{"compound": "untwisted (0°) bilayer InSe under in-plane interlayer translation from AbbA BccB to AbbA CaaC", "system": "-4% in-plane biaxial strain, sites labeled bottom to top, uppercase for anions and lowercase for cations", "method": "DFT (LDA)", "remark": "not checked against measurements", "second-order 2D elastic constant C11 of a single sheet [N/m]": 73.2, "second-order 2D elastic constant C12 of a single sheet [N/m]": 26.1}
{"compound": "a parallel bilayer of MoS2 sliding from AbA BcB to AbA CaC stacking", "system": "at +2% biaxial strain, sites lettered from the bottom, anions in capitals", "method": "DFT (LDA)", "remark": "not checked against measurements", "second-order 2D elastic constant C11 of a single sheet [N/m]": 126.7, "second-order 2D elastic constant C12 of a single sheet [N/m]": 30.1}
{"compound": "parallel BN bilayer along the Ab Bc → Ab Ca sliding path", "system": "-1% in-plane biaxial strain, sites labeled bottom to top, uppercase for anions and lowercase for cations", "method": "DFT (LDA)", "remark": "not checked against measurements", "second-order 2D elastic constant C11 of a single sheet [N/m]": 318.5, "second-order 2D elastic constant C12 of a single sheet [N/m]": 84.0}
{"compound": "an antiparallel bilayer of HfS2 sliding from AbC AcB to AbC BaC stacking", "system": "under a vertical pressure of 4 GPa, sites lettered from the bottom, anions in capitals", "method": "r2SCAN+rVV10", "remark": "not checked against measurements", "second-order 2D elastic constant C11 of a single sheet [N/m]": 90.8, "second-order 2D elastic constant C12 of a single sheet [N/m]": 16.0}